Simulation summary

We ran r2SCAN on TiPdSi in F222 (on the lattice of TiGeSi) and found that its electronic density of states near the Fermi level (within about 0.2 eV) is 0.670 states/eV per atom.
We ran r2SCAN on ZrTaWN3 in P3m1, #156 (at 10 GPa) and found that its electronic density of states near the Fermi level (within about 0.2 eV) is 0.412 states/eV per atom.
When Ni3Ag4 in I4/mmm, #139 (on the lattice of Ni3Cu4) is calculated with vdW-DF-C09, the electronic density of states near the Fermi level (within about 0.2 eV) is 0.744 states/eV per atom, the spin polarization ratio near the Fermi energy is -40.99 % and the highest spin moment of any atom is 0.322 μ_B.
We ran LDA on Ta2GeSn in P3m1, #156 and found that its electronic density of states near the Fermi level (within about 0.2 eV) is 0.540 states/eV per atom and its avg. Fermi velocity vF is 4.182 10⁵ m/s.